Task: estimate the HSE06 result for interstitial H near the interface of Hf0.5Zr0.5O2/SiO2 on Si(001) (0.7 Å into the amorphous SiO2 from interface 1, the upper (001) face of Si against SiO2, bonded to 2 Si at charge +1, bonded to 1 Si at charge -1) (remark: one site in one model; a metastable level; its rebonding leaves an atom further out short of a bond; not converged with the cell's size; its depth differs with its charge; this method missed its lab check).
Answer: transition level above valence band of Si (0/-1) 0.69 eV, transition level below conduction band of Si (0/-1) 0.43 eV, transition level above valence band of amorphous SiO2 (0/-1) 4.61 eV, transition level below conduction band of amorphous SiO2 (0/-1) 2.87 eV, transition level above valence band of amorphous Hf0.5Zr0.5O2 (0/-1) 3.80 eV and transition level below conduction band of amorphous Hf0.5Zr0.5O2 (0/-1) 1.51 eV

Q: What does TASK give for interstitial O near the Si(111)/SiO2 interface (5.6 Å into the amorphous SiO2 from interface 2, bonded to 2 Si at charge 0, bonded to 2 Si at charge -2) (remark: one site in one model; one charge is only metastable; the defect moves or rebonds away from this site; the same calculation in HSE06 missed its lab check)?
A: The transition level above valence band of Si (0/-1) is -0.50 eV.

Task: estimate the HSE06 result for an O vacancy with added 2 H near the interface of La-doped HfO2/SiO2 on Si(001) (0.2 Å into the amorphous HfO2 from interface 2, the first interface of SiO2 with HfO2) (remark: one site in one model; one charge is only metastable; the passivant doesn't stay bonded at the defect; its depth differs with its charge; this method missed its lab check).
Answer: transition level above valence band of Si (+4/+3) 1.70 eV and transition level above valence band of Si (+3/+2) -1.03 eV

Task: estimate the HISS result for interstitial O near the Si(001)/HfO2 interface (0.6 Å into the Si from interface 2, the lower (001) face of Si against HfO2, bonded to 2 Si at charge +2, bonded to 2 Si at charge 0) (remark: one site in one model; one charge is only metastable; the same calculation in HSE06 missed its lab check).
Answer: transition level above valence band of Si (+1/0) -0.12 eV

Q: What does HISS give for a Si vacancy near the interface of Si2N2O on Si(001) (2.3 Å into the Si from interface 1, at a site bonded to 4 Si) (remark: one site in one model; a nearby site is lower; a lower state of another sort isn't counted; includes a wider rearrangement of the stack; not converged with the cell's size; the same calculation in HSE06 missed its lab check)?
A: The transition level above valence band of Si (+2/+1) is 0.15 eV.

Task: estimate the r2SCAN result for an N vacancy with added F near the Si3N4/Si(001) interface (2.1 Å into the amorphous Si3N4 from interface 1) (remark: one site in one model; one charge is only metastable; includes a wider rearrangement of the stack; the defect moves or rebonds away from this site; the same calculation in HSE06 missed its lab check).
Answer: transition level above valence band of Si (0/-1) 2.06 eV

Task: estimate the HSE06 result for a near-interface Si vacancy in Al2O3/Si(001) (0.2 Å into the Si from interface 1, the upper (001) face of Si against Al2O3, at a site bonded to 2 O + 2 Si) (remark: one site in one model; one charge is only metastable; includes a wider rearrangement of the stack; the carrier is trapped on other atoms nearby; its rebonding leaves an atom further out short of a bond; not converged with the cell's size; this method missed its lab check).
Answer: transition level above valence band of Si (-1/-2) 1.47 eV, transition level below conduction band of Si (-1/-2) -0.34 eV, transition level above valence band of amorphous Al2O3 (-1/-2) 3.65 eV and transition level below conduction band of amorphous Al2O3 (-1/-2) 1.78 eV

Q: What does TASK give for H-decorated P_Si near the (001) Si–Si4O5N2 interface (7.7 Å into the Si from interface 1) (remark: one site in one model; one charge is only metastable; its depth differs with its charge; the same calculation in HSE06 missed its lab check)?
A: The transition level above valence band of Si (+1/0) is -0.13 eV.

Q: What does HISS give for an O vacancy near the interface of ZrO2/SiO2 on Si(001) (0.8 Å into the amorphous SiO2 from interface 3, the second interface of SiO2 with ZrO2, at a site bonded to 1 Si + 2 Zr) (remark: one site in one model; a metastable level in HSE06; not converged with the cell's size; the same calculation in HSE06 missed its lab check)?
A: The transition level above valence band of Si (+2/+1) is 0.51 eV.